{"formula": "diffusion of subsurface B toward the Al-terminated NiAl(100) surface", "case": "1.5 B atoms/nm², from the lowest-energy site at a depth of 2.15–4.3 Å to the lowest-energy site within 2.15 Å below the surface", "xc": "r²SCAN+rVV10 on rescaled rev-vdW-DF2 geometries", "remark": "not checked against measurements; run without spin, though it may be magnetic; a lower route may have been missed", "Ea (overall, without ZPE) [eV]": 0.27}
{"formula": "fluorinated hexagonal wurtzite (P6_3mc) ZnO(10-10) with 11.9 F/nm²", "case": "ligand transfer F* + SiCl3(CH3) → Cl* + SiFCl2(CH3), which hands Cl to a top Zn atom (originally bonded to 4 F and 1 O), 1.34 nm² slab cell", "xc": "HSE06-D3(BJ)//r²SCAN+rVV10", "remark": "r2SCAN+rVV10 missed its lab check on barriers; a more strongly bound state lies off this path; the surface is metastable, as it has a lower form", "effective activation energy Ea,eff (largest uphill climb from any state to a later one, desorption included) [eV]": 0.61}
{"formula": "OH-covered a-SiO2 with 4.1 OH sites per nm²", "case": "reaction O-H* + O-Pd(acac)* → (O)2Pd* + Hacac (later ligand exchange; following O-H* + Pd(acac)2 → O-Pd(acac)* + Hacac; the grafted Pd is bonded to one O and one OH of the surface), A_cell = 1.45 nm²", "xc": "RPBE//r²SCAN+rVV10", "remark": "r2SCAN+rVV10 missed its lab check on barriers; may be largely strain; one patch of a glass that a learned potential made; the path ends above the lowest product, and the step's own rise may be far lower", "maximum rise in energy from any state to a later one on the full reaction and desorption profile [eV]": 2.25}
{"formula": "outward diffusion of F at the Mo(111) surface", "case": "1.9 F atoms/nm², from its most stable site up to 2.15 Å deep to that on the surface", "xc": "rev-vdW-DF2", "remark": "not checked against measurements", "Ea (overall, without ZPE) [eV]": 0.82, "ΔE_ZPE (transition state minus initial state) [eV]": -0.01, "kinetic prefactor (300 °C) [s⁻¹]": 4.6e+12}
{"formula": "outward H diffusion at the Si/Ti-terminated (131) facet of C54-TiSi2", "case": "axes a < b < c, 1.4 H atoms/nm², from its most stable site 2.15 to 4.3 Å deep to that up to 2.15 Å deep", "xc": "r²SCAN+rVV10 on rescaled rev-vdW-DF2 geometries", "remark": "not checked against measurements", "Ea (overall, without ZPE) [eV]": 0.39}
{"formula": "hydroxylated (111) surface of bixbyite-type In2O3, bearing 3.4 bridging OH groups per square nanometre", "case": "reaction OH* + AcOH → OAc* + H2O (surface group's replacement), in-plane supercell area 1.78 nm²", "xc": "RPBE//r²SCAN+rVV10", "remark": "not checked against measurements; no saddle was found; the barrier from the intact adsorbed state is unknown; the product isn't quite the equation's", "maximum uphill energy along the full pathway through desorption, from any state to any later one [eV]": 0.00}
{"formula": "fluorinated β-Ga2O3(010) with 11.6 F/nm²", "case": "ligand transfer F* + AlH(CH3)2 → H* + AlF(CH3)2, which hands H to a top Ga atom (originally bonded to 3 F and 2 O), 1.37 nm² slab cell", "xc": "HSE06-D3(BJ)//r²SCAN+rVV10", "remark": "r2SCAN+rVV10 missed its lab check on barriers; a lower path may exist; a more strongly bound state lies off this path; the surface is metastable, as it has a lower form", "effective activation energy Ea,eff (largest uphill climb from any state to a later one, desorption included) [eV]": 1.46}
{"formula": "Si(111) covered by 1 ML H (one per top Si atom)", "case": "etch step (*Si)SiF3 + F(g) → *Si• + SiF4(g) (F• breaking the last Si-Si back bond), 1.15 nm² slab cell", "xc": "r²SCAN+rVV10", "remark": "this method missed its lab check on barriers; its electronic state is in doubt; no saddle was found; semilocal DFT tends to lower or remove radicals' barriers", "effective activation energy Ea,eff (largest uphill climb from any state to a later one, desorption included) [eV]": 0.22}
{"formula": "hydroxylated rutile SnO2(110) with 4.7 terminal and 4.7 bridging OH groups per nm²", "case": "reaction O-H* + Ti(NMe2)4 → O-Ti(NMe2)3* + HNMe2 (first ligand exchange), in-plane supercell area 1.29 nm²", "xc": "rev-vdW-DF2//r²SCAN+rVV10", "remark": "r2SCAN+rVV10 missed its lab check on barriers; no saddle was found; sensitive to the slab's thickness; the barrier from the intact adsorbed state is unknown; the path ends above the lowest product, and the step's own rise may be far lower", "maximum uphill energy along the full pathway through desorption, from any state to any later one [eV]": 0.62}
{"formula": "adsorbate-free amorphous HfO2", "case": "etch step *OH + *OH → *O + H2O(g) (H2O forming from OH and a neighbouring OH; once the site has reacted with 2 HBr), 1.19 nm² slab cell", "xc": "ωB97M-V//r²SCAN+rVV10", "remark": "not checked against measurements; a higher saddle may lie on the way; one patch of a glass that a learned potential made; the initial surface may have a lower form", "effective activation energy Ea,eff (largest uphill climb from any state to a later one, desorption included) [eV]": 1.78}
{"formula": "outdiffusion of atomic chlorine at the nickel/silicon-terminated NiSi(111) surface", "case": "axes b < a < c, 1.3 Cl atoms/nm², from its most stable site 2.15 to 4.3 Å deep to that on the surface", "xc": "RPBE on rescaled rev-vdW-DF2 geometries", "remark": "not checked against measurements; a whole plane shifted sideways, so it may depend on the slab's size; metastable, as a structure with a displaced host atom lies over 1 eV lower; the saddle leads to a state with a displaced host atom", "Ea (overall, without ZPE) [eV]": 0.02}
{"formula": "outward diffusion of H at the Cu(100) surface", "case": "the most weakly bound atom of an adsorbed layer of 10.2 H atoms/nm² (6 per cell), with the others left on the surface, from its most stable site up to 2.15 Å deep to that on the surface", "xc": "RPBE on rescaled rev-vdW-DF2 geometries", "remark": "not checked against measurements; a host atom moved far off its site; metastable, as a structure with another adatom moved lies lower; the saddle leads to a state with another adatom moved", "Ea (overall, without ZPE) [eV]": 0.00}
{"formula": "adsorbate-free amorphous InGaZnO4", "case": "etch step *In + *OH + HBr(g) → *In-Br + H2O(g) (HBr turning OH into H2O, with its Br going to In; once the site has reacted with 1 HBr), 1.16 nm² slab cell", "xc": "r²SCAN+rVV10", "remark": "not checked against measurements; a higher saddle may lie on the way; one patch of a glass that a learned potential made; other bonds change too; the path doesn't form the gaseous product; the reference surface relaxed to a lower form", "effective activation energy Ea,eff (largest uphill climb from any state to a later one, desorption included) [eV]": 1.31}
{"formula": "fluorine in-diffusion at Ir(111)", "case": "the most weakly bound atom of an adsorbed layer of 10.3 F atoms/nm² (6 per cell), with the others left on the surface, from its most stable site on the surface to that 2.15 to 4.3 Å deep", "xc": "BEEF-vdW on rescaled rev-vdW-DF2 geometries", "remark": "not checked against measurements; the saddle leads to a state with a displaced host atom", "Ea (overall, without ZPE) [eV]": 6.02}
{"formula": "amorphous Si2N2O with surface concentrations [NH2] = 1.7 nm⁻², [OH] = 3.4 nm⁻² and [NH] = 3.4 nm⁻²", "case": "etch step (*N)(*O)2Si(NH2) + HF(g) + H2O(g) → (*N)(*O)SiF(NH2) + *OH + H2O(g) (HF breaking the Si-O back bond, with H2O as the proton's relay), fourfold-coordinated Si, initially 1.63/1.64 Å from its O neighbors and 1.71/1.72 Å from its N neighbors, 1.63 Å bond dissociates, 1.18 nm² simulation cell", "xc": "r²SCAN+rVV10", "remark": "this method missed its lab check on barriers; a better way to the gas may need less; a higher saddle may lie on the way; a lower path may exist; its edge-sharing tetrahedra may be unusually reactive; one patch of a glass that a learned potential made; one site of one small amorphous model; the surface is metastable, as it has a lower form", "largest forward energy span between any two states of the reaction profile, including desorption [eV]": 1.37}
{"formula": "fluorinated α-Al2O3(0001) with 10.2 F/nm²", "case": "ligand transfer F* + B(CH3)3 → CH3* + BF(CH3)2, which hands CH3 to a top Al atom (originally bonded to 2 O and 2 F), 1.37 nm² slab cell", "xc": "rev-vdW-DF2//r²SCAN+rVV10", "remark": "r2SCAN+rVV10 missed its lab check on barriers; a more strongly bound state lies off this path; the starting site has a lower form", "effective activation energy Ea,eff (largest uphill climb from any state to a later one, desorption included) [eV]": 0.37}
{"formula": "six-coordinated surface site of ScF3(100)", "case": "ligand transfer F* + TiCl4 → Cl* + TiFCl3, which hands Cl to a top Sc atom (originally bonded to 6 F), 1.62 nm² slab cell", "xc": "r²SCAN+rVV10", "remark": "this method missed its lab check on barriers; a higher saddle may lie on the way; a lower path may exist; a more strongly bound state lies off this path", "effective activation energy Ea,eff (largest uphill climb from any state to a later one, desorption included) [eV]": 1.56}
{"formula": "outward diffusion of H at the Ru(10-10) surface", "case": "the most weakly bound atom of an adsorbed layer of 10.1 H atoms/nm² (7 per cell), with the others left on the surface, from its most stable site 2.15 to 4.3 Å deep to that up to 2.15 Å deep", "xc": "r²SCAN+rVV10 on rescaled rev-vdW-DF2 geometries", "remark": "not checked against measurements; the saddle leads to a state with another adatom moved", "Ea (overall, without ZPE) [eV]": 0.77}
{"formula": "α-AlF3(01-12) with one added AlF3 unit", "case": "ligand transfer F* + Al(CH3)3 → CH3* + AlF(CH3)2, which hands CH3 to the added Al atom (originally bonded to 5 F; already with 2 CH3 in place of as many F), 1.92 nm² cell", "xc": "r²SCAN+rVV10", "remark": "this method missed its lab check on barriers; a lower path may exist; other bonds change too; the product has a lower form; the saddle may be that of another motion", "effective activation energy Ea,eff (largest uphill climb from any state to a later one, desorption included) [eV]": 3.35}
{"formula": "nitrogen outdiffusion at the niobium (110) surface", "case": "1.6 N atoms/nm², from the lowest-energy site at a depth of 2.15–4.3 Å to the lowest-energy site within 2.15 Å below the surface", "xc": "RPBE on rescaled rev-vdW-DF2 geometries", "remark": "the same calculation in rev-vdW-DF2 missed its lab check", "Ea (overall, without ZPE) [eV]": 1.78}
{"formula": "β-Si3N4(0001) with a NH2 coverage of 6.0 nm⁻² and a NH coverage of 6.0 nm⁻²", "case": "etch step (*N)2(*NH)Si(NH2) + HF(g) + HF(g) → (*N)(*NH)SiF(NH2) + *NH + HF(g) (HF breaking the Si-N back bond (to *N), with a second HF as the proton's relay), 1.50 nm² slab cell", "xc": "ωB97M-V//r²SCAN+rVV10", "remark": "r2SCAN+rVV10 missed its lab check on barriers; a better way to the gas may need less; a higher saddle may lie on the way; the saddle covers only a later part of the step", "effective activation energy Ea,eff (largest uphill climb from any state to a later one, desorption included) [eV]": 2.04}
{"formula": "RuAl(110) bearing 1.0 F per nm² on the terrace", "case": "etch step *Ru + *F → RuF(g) (the Ru is an adatom, and takes F from the terrace), 1.00 nm² slab cell", "xc": "rev-vdW-DF2//r²SCAN+rVV10", "remark": "not checked against measurements; its electronic state is in doubt; r2SCAN+rVV10's magnetism here may be an artefact; the open-shell product is less sure", "effective activation energy Ea,eff (largest uphill climb from any state to a later one, desorption included) [eV]": 5.90}
{"formula": "diffusion of subsurface S toward the Si-terminated IrSi(011) surface", "case": "b < a < c setting, 1.3 S/nm², from the most stable site 2.15–4.3 Å deep to the most stable site within 2.15 Å of the surface", "xc": "BEEF-vdW on rescaled rev-vdW-DF2 geometries", "remark": "not checked against measurements; a whole plane shifted sideways, so it may depend on the slab's size", "Ea (overall, without ZPE) [eV]": 1.38}
{"formula": "sulfur in-diffusion at Rh(100)", "case": "1.7 S nm⁻², incorporation from the most stable surface site into the most stable subsurface site (2.15–4.3 Å deep)", "xc": "rev-vdW-DF2", "remark": "not checked against measurements; the saddle leads to a state with a displaced host atom", "Ea (overall, without ZPE) [eV]": 4.84, "ΔE_ZPE (transition state minus initial state) [eV]": -0.01, "kinetic prefactor (300 °C) [s⁻¹]": 4.5e+12}